r2SCAN meta-GGA run on MgZn₅S₃Te₃ (#156), neutral point defect Va_Zn (site 4 of 5), cell size N_atoms = 36 finished: average nearest-neighbor outward relaxation at the defect site = -0.181 Å, greatest distance moved by any host atom = 0.228 Å
r2SCAN meta-GGA run on Ag3Sn (P63/mmc), (0001) surface, 4.7 Å film (remark: doubtful) finished: electron work function = 4.32 eV
PET-MAD-S 1.6 (machine-learned potential) run on Sc3PTe (P21/m), (010) surface, 7.8 Å film finished: surface energy σ = 1.33 J m-2
DFT (PBEsol) run on MoPd9Ag2 (P4/mmm), Mg substituting for Ag, 1 in 4 finished: mean density of states in a window of roughly ±0.4 eV centred on EF = 0.962 states/eV per atom
MACE-MPA-0 (machine-learned potential) run on chalcopyrite MgSnSb₂ finished: elastic modulus C44 = 15.25 GPa, polycrystalline Poisson's ratio ν (Hill average) = 0.383, longitudinal wave velocity of the polycrystalline aggregate = 3.576 km/s, isotropic aggregate VS = 1.555 km/s, ΘD (elastic) = 159.6 K
r2SCAN meta-GGA run on Ta₃Ti₂C₅ (#166), neutral point defect Va_C (next to 3 Ta and 3 Ti), pure-element reservoirs, 40-atom supercell finished: ΔEf = 1.05 eV
PBEsol+DMFT run on CrIr₂Rh (#139), (100) facet, film 3.8 angstroms in thickness finished: largest lasting magnetic moment of any d shell in the paramagnetic regime = 0.638 μ_B, largest instantaneous d-shell moment m_inst = 2.124 μ_B, effective mass enhancement = 1.280
r2SCAN meta-GGA run on ZrMoN (P4/nmm), (100) surface, 8.0 Å film finished: mean density of states in a window of roughly ±0.2 eV centred on EF = 0.652 states/eV per atom
rVV10 run on GeS₂ (#137), point defect I_S, 1-in-16 replacement finished: calculated largest energy gap near the Fermi level = 0.512 eV, calculated energy gap between occupied and unoccupied states = 0.000 eV [lab value: undoped GeS2 (amorphous): optical gap 3.07 eV]
r2SCAN+rVV10+SOC run on Ca5MgGa2 (Fmmm), neutral Ga vacancy, 32-atom cell, from the pure elements finished: ΔEf = 1.40 eV
vdW-DF-C09 run on MgVO₂ (#12), point defect Y_Mg, 1-in-8 replacement (remark: doubtful) finished: net magnetic moment of the simulation cell (spin only) = 0.491 μ_B, largest local spin magnetic moment μ_spin = 2.236 μ_B
BEEF-vdW run on Mo₂Ir₃Rh₃ (#187) finished: mean density of states in a window of roughly ±0.4 eV centred on EF = 0.764 states/eV per atom
r2SCAN meta-GGA run on Au₃In₃Sn (#148) finished: cell length a = 8.214 Å, cell parameter along the c axis = 17.39 Å, crystal density = 10.34 g cm⁻³, mean nearest-neighbor separation = 2.784 Å, min. internuclear distance = 2.772 Å
rev-vdW-DF2 run on MgRuRhSi (#216), point defect Sn_Si, 1-in-8 replacement (remark: doubtful: it includes the strain energy of another functional's geometry) finished: substitutional energy = 1.66 eV
r2SCAN meta-GGA run on RhPt₂ (#139), point defect Ni_Rh, 1-in-9 replacement (remark: doubtful) finished: net magnetic moment of the simulation cell (spin only) = 11.8 μ_B
r2SCAN meta-GGA run on delafossite YCuO₂ (#166), point defect H_O, 1-in-14 replacement (remark: doubtful: the moment doesn't fit the electron count, so bands are partly filled on this k-mesh) finished: net magnetic moment of the simulation cell (spin only) = 0.556 μ_B, largest local spin magnetic moment μ_spin = 0.012 μ_B
r2SCAN+SOC run on IrSn₂ (#225), point defect Be_Sn, x_Be = 12.5% finished: mean density of states in a window of roughly ±0.4 eV centred on EF = 0.467 states/eV per atom
r2SCAN meta-GGA run on Ca₂RuZn₃ (#166), point defect Zr_Ca, 1-in-8 replacement finished: substitutional energy = -0.03 eV
r2SCAN meta-GGA run on ScGe₃ (#63), neutral point defect Va_Ge (site 3 of 3), cell size N_atoms = 32 finished: mean density of states in a window of roughly ±0.4 eV centred on EF = 0.352 states/eV per atom
r2SCAN meta-GGA run on Ni3Sn-type Mn₃Sn, point defect Li_Sn, 1-in-6 replacement (remark: doubtful: the cell may not be fully relaxed) finished: mean density of states in a window of roughly ±0.4 eV centred on EF = 0.759 states/eV per atom, spin polarization ratio near the Fermi energy = -48.09 %, net magnetic moment of the simulation cell (spin only) = 65.92 μ_B, largest local spin magnetic moment μ_spin = 3.806 μ_B
DFT-LDA run on Sc₃NiPtCu₃ (#190) finished: mean density of states in a window of roughly ±0.4 eV centred on EF = 0.729 states/eV per atom
PBEsol+DMFT run on La₂CoPtGe₄ (#38), (010) facet, film 6.4 angstroms in thickness finished: largest lasting magnetic moment of any d shell in the paramagnetic regime = 0.392 μ_B, largest instantaneous d-shell moment m_inst = 1.473 μ_B, effective mass enhancement = 1.154
WC run on Ti2Te3 (R-3), neutral Te-on-Ti antisite (7-fold site), 30-atom cell finished: mean density of states in a window of roughly ±0.4 eV centred on EF = 0.825 states/eV per atom
r2SCAN+rVV10 run on Fe4Al3B2 (P4/mmm), Zn substituting for Al (next to 2 Al, 4 B and 8 Fe), 1 in 12 finished: substitutional energy = 1.61 eV